First-principles data

Compound & Symmetry & Theory & Total magnetic moment per atom [μB/atom] \\
\hline
LaZn3As3 & Pnma & r²SCAN+rVV10 & 0.00 \\